Simulation summary

According to DFT-r2SCAN, monoclinic ReRbO<sub>3</sub>S in P2<sub>1</sub>/c has an average QTAIM atomic volume of Rb of 26.5 Å^3, an average QTAIM atomic volume of Re of 13.2 Å^3, an average QTAIM atomic volume of O of 18.3 Å^3 and an average QTAIM atomic volume of S of 36.6 Å^3.
According to DFT-r2SCAN, tetragonal ZnAu<sub>4</sub>La<sub>2</sub>Ge<sub>3</sub> in P-4m2 has an average QTAIM atomic volume of La of 22.3 Å^3, an average QTAIM atomic volume of Au of 23.8 Å^3, an average QTAIM atomic volume of Zn of 14.6 Å^3 and an average QTAIM atomic volume of Ge of 17.9 Å^3.
According to DFT-r2SCAN, orthorhombic AlTi in Pnma has an average QTAIM atomic volume of Ti of 12.9 Å^3 and an average QTAIM atomic volume of Al of 19.3 Å^3.
According to DFT-r2SCAN, orthorhombic BiAu<sub>4</sub>Sb in Amm2 has an average QTAIM atomic volume of Au of 23.4 Å^3, an average QTAIM atomic volume of Bi of 24.0 Å^3 and an average QTAIM atomic volume of Sb of 20.9 Å^3.
According to DFT-r2SCAN, tetragonal Pd<sub>12</sub>FeY<sub>3</sub> in P4/mmm has an average QTAIM atomic volume of Y of 13.1 Å^3, an average QTAIM atomic volume of Fe of 11.1 Å^3 and an average QTAIM atomic volume of Pd of 17.8 Å^3.
At the r²SCAN+rVV10 level, Ag7SbTe6 in R3 shows an average QTAIM atomic volume of Ag of 20.7 Å^3, an average QTAIM atomic volume of Sb of 24.5 Å^3 and an average QTAIM atomic volume of Te of 32.8 Å^3.
According to r²SCAN+U, tetragonal CrSbO<sub>4</sub> in I-4m2 has an average QTAIM atomic volume of Cr of 7.9 Å^3, an average QTAIM atomic volume of Sb of 9.1 Å^3 and an average QTAIM atomic volume of O of 13.9 Å^3.
According to DFT-r2SCAN, orthorhombic NbBa<sub>2</sub>OS<sub>3</sub> in Immm has an average QTAIM atomic volume of Ba of 25.4 Å^3, an average QTAIM atomic volume of Nb of 12.1 Å^3, an average QTAIM atomic volume of O of 14.4 Å^3 and an average QTAIM atomic volume of S of 28.6 Å^3.
At the r²SCAN+rVV10 level, NiVTe4 in C2/m shows an average QTAIM atomic volume of Ni of 12.4 Å^3, an average QTAIM atomic volume of V of 11.6 Å^3 and an average QTAIM atomic volume of Te of 31.5 Å^3.
At the DFT-r2SCAN level, hexagonal In<sub>3</sub>Fe<sub>2</sub>Zr<sub>3</sub> in P-62m shows an average QTAIM atomic volume of Zr of 15.8 Å^3, an average QTAIM atomic volume of Fe of 18.4 Å^3 and an average QTAIM atomic volume of In of 24.1 Å^3.
At the r²SCAN+rVV10 level, monoclinic VFe<sub>2</sub>Te<sub>3</sub> in P2<sub>1</sub>/m shows an average QTAIM atomic volume of Fe of 13.4 Å^3, an average QTAIM atomic volume of V of 11.8 Å^3 and an average QTAIM atomic volume of Te of 35.8 Å^3.
According to DFT-r2SCAN, Ba2PdOsO6 in C2/m has an average QTAIM atomic volume of Ba of 22.3 Å^3, an average QTAIM atomic volume of Pd of 16.9 Å^3, an average QTAIM atomic volume of Os of 10.1 Å^3 and an average QTAIM atomic volume of O of 12.7 Å^3.
At the DFT-r2SCAN level, orthorhombic AlIn<sub>2</sub>Pt<sub>3</sub>Zr<sub>3</sub> in Amm2 shows an average QTAIM atomic volume of Zr of 14.3 Å^3, an average QTAIM atomic volume of Pt of 27.4 Å^3, an average QTAIM atomic volume of In of 19.4 Å^3 and an average QTAIM atomic volume of Al of 7.2 Å^3.
According to DFT-r2SCAN, YMo2Ge2C in P4/mmm has an average QTAIM atomic volume of Y of 15.6 Å^3, an average QTAIM atomic volume of Mo of 15.2 Å^3, an average QTAIM atomic volume of Ge of 19.9 Å^3 and an average QTAIM atomic volume of C of 11.7 Å^3.
According to DFT-r2SCAN, cubic Co<sub>2</sub>Mn in Fd-3m has an average QTAIM atomic volume of Mn of 11.9 Å^3 and an average QTAIM atomic volume of Co of 12.5 Å^3.
At the DFT-r2SCAN level, orthorhombic SnCo<sub>2</sub>LaN in Cmcm shows an average QTAIM atomic volume of La of 20.2 Å^3, an average QTAIM atomic volume of Co of 14.1 Å^3, an average QTAIM atomic volume of Sn of 21.9 Å^3 and an average QTAIM atomic volume of N of 12.4 Å^3.